Co3Ir (P-6m2) / r²SCAN / ε″ (interband, 0.5 eV) 47 / ε″ (interband, 0.75 eV) 44 / ε″ (interband, 1 eV) 29 / ε″ (interband, 1.25 eV) 38 / ε″ (interband, 1.5 eV) 50 / ε″ (interband, 2 eV) 39